formula	space group	functional	result
CrP	P-6m2	r2SCAN	Cr–P nearest-neighbor distance 2.31 angstrom
Mg2Al	Cmcm	r2SCAN	ε2^inter(0.5 eV) 79; ε2^inter(0.75 eV) 61; ε2^inter(1 eV) 69; ε2^inter(1.25 eV) 57; ε2^inter(1.5 eV) 39; ε2^inter(2 eV) 16